Computed values

## H interstitial defect in amorphous InGaZnO4, 168-atom sample no. 8
r2SCAN + transition-state theory results
remark: a learned potential made the glass; not checked against measurements
D_H/D_D at 100 °C: 2.7
D_H/D_D at 200 °C: 2.0
D_H/D_D at 300 °C: 1.8
D_H/D_D at 400 °C: 1.7